{"compound": "MgGa2GeN4", "space_group": "I-42m", "system": "Ce on Mg's site", "method": "hybrid DFT (HSE06)", "remark": "further charges may be stable", "trap level Et − Ev (+/2+) [eV]": 1.25, "trap depth Ec − Et (+/2+) [eV]": 2.18}
{"compound": "ThCuTlSe3", "space_group": "Cmcm", "system": "native selenium interstitial (Se_i)", "method": "r2SCAN+rVV10 with HSE06 band edges", "remark": "further charges may be stable", "trap level Et − Ev (2-/0) [eV]": 1.86, "trap depth Ec − Et (2-/0) [eV]": 0.40}
{"compound": "monoclinic Ga2O3", "system": "iron interstitial (Fe_i)", "method": "hybrid DFT (HSE06)", "remark": "further charges may be stable", "trap level Et − Ev (3+/4+) [eV]": 0.14, "trap depth Ec − Et (3+/4+) [eV]": 4.07, "trap level Et − Ev (2+/3+) [eV]": 1.73, "trap depth Ec − Et (2+/3+) [eV]": 2.48, "trap level Et − Ev (+/2+) [eV]": 3.43, "trap depth Ec − Et (+/2+) [eV]": 0.78}
{"compound": "epsilon-V4Ag2O11", "system": "native silver interstitial (Ag_i)", "method": "hybrid DFT (HSE06)", "trap level Et − Ev (0/+) [eV]": 1.87, "trap depth Ec − Et (0/+) [eV]": 0.03}
{"compound": "C16H13ClO2S", "space_group": "P-1", "system": "Cl vacancy", "method": "DD-RSH-CAM", "trap level Et − Ev (-/0) [eV]": 4.09, "trap depth Ec − Et (-/0) [eV]": 0.62}
{"compound": "SrS2", "space_group": "I4/mcm", "system": "substitutional fluorine on the sulfur site (F_S)", "method": "r2SCAN with HSE06 band edges", "remark": "further charges may be stable", "trap level Et − Ev (-/0) [eV]": 0.31, "trap depth Ec − Et (-/0) [eV]": 2.04}
{"compound": "ZrSi2O6", "space_group": "C2/c", "system": "silicon on the zirconium site (Si_Zr)", "method": "r2SCAN with HSE06 band edges", "remark": "further charges may be stable", "trap level Et − Ev (0/+) [eV]": 1.27, "trap depth Ec − Et (0/+) [eV]": 5.52}
{"compound": "Lu3B5O12", "space_group": "Pmna", "system": "N on O's site, site 4g at 0.25 0.66 0.25", "method": "r2SCAN with HSE06 band edges", "remark": "further charges may be stable", "trap level Et − Ev (-/0) [eV]": 2.04, "trap depth Ec − Et (-/0) [eV]": 5.13}
{"compound": "2H-MoS2", "space_group": "P63/mmc", "system": "aluminum interstitial (Al_i)", "method": "r2SCAN+rVV10 with HSE06 band edges", "remark": "further charges may be stable", "trap level Et − Ev (2+/3+) [eV]": 0.14, "trap depth Ec − Et (2+/3+) [eV]": 1.34, "trap level Et − Ev (+/2+) [eV]": 0.46, "trap depth Ec − Et (+/2+) [eV]": 1.02, "trap level Et − Ev (0/+) [eV]": 1.38, "trap depth Ec − Et (0/+) [eV]": 0.09}
{"compound": "2H-WSe2", "space_group": "P63/mmc", "system": "Ta on W's site next to a vacancy of W", "method": "hybrid DFT (HSE06)", "trap level Et − Ev (-/0) [eV]": 0.33, "trap depth Ec − Et (-/0) [eV]": 1.11, "trap level Et − Ev (2-/-) [eV]": 0.87, "trap depth Ec − Et (2-/-) [eV]": 0.58}
{"compound": "Cd3MgSe4", "space_group": "P-43m", "system": "hydrogen interstitial (H_i)", "method": "hybrid DFT (HSE06)", "trap level Et − Ev (-/+) [eV]": 1.82, "trap depth Ec − Et (-/+) [eV]": 0.22}
{"compound": "CsSCN", "space_group": "Pnma", "system": "hydrogen interstitial (H_i)", "method": "DD-RSH-CAM", "trap level Et − Ev (0/+) [eV]": 3.79, "trap depth Ec − Et (0/+) [eV]": 3.52, "trap level Et − Ev (-/0) [eV]": 4.08, "trap depth Ec − Et (-/0) [eV]": 3.23}